Computed values

Q: What does HSE06 give for near-interface Ge dangling bond (back bonds: 2 Ge, 1 O) in Al2O3 on Ge(001) (0.3 Å into the Ge from interface 2, the lower (001) face of Ge against Al2O3, total charge +1, reaction: Ge-H + H on an anion → bare Ge + H2) (remark: one path at one site in one model; not checked against measurements)?
A: The energy of the initial state relative to the neutral dangling bond alone, H2 in the gas and a hole at the valence edge of Ge is -1.06 eV and the energy of the transition state relative to the neutral dangling bond alone, H2 in the gas and a hole at the valence edge of Ge is 0.35 eV.

Q: What does HSE06 give for near-interface Ge dangling bond (back bonds: 2 Ge, 1 O) in SiO2 on Ge(001) (0.6 Å into the Ge from interface 1, total charge +1, reaction: Ge-H + H on an anion → bare Ge + H2) (remark: one path at one site in one model; not checked against measurements)?
A: The energy of the initial state relative to the neutral dangling bond alone, H2 in the gas and a hole at the valence edge of Ge is -1.08 eV.

Task: estimate the HISS result for a Ge dangling bond (backed by three O) near the interface of nitrided GeO2 on Ge(001) (5.1 Å into the amorphous GeO2 from interface 1, total charge +1, reaction: Ge-H + H on an anion → bare Ge + H2) (remark: one path at one site in one model; not checked against measurements).
Answer: energy of the initial state relative to the neutral dangling bond alone, H2 in the gas and a hole at the valence edge of Ge -1.32 eV